Calculated properties

| Crystal | Space group | Case | Functional | Net spin moment of the cell [μB] | Largest spin moment on one atom [μB] |
|---|---|---|---|---|---|
| Al1 In2 O6 Sc1 | R3, No. 146 | Zn-on-Al substitution, 1-in-4 replacement | DFT (PBE) | 0.999 | 0.097 |
| MgTe | Cmc21 | neutral Mg vacancy, under +1.5% of biaxial strain in the (10-10) plane, 32-atom cell | DFT (PBE) | 2.001 | 0.225 |